{"formula": "bismuth gallium selenide BiGaSe3", "sg": "Ama2", "xc": "r²SCAN+rVV10", "cell volume per atom [Å³/atom]": 29.0}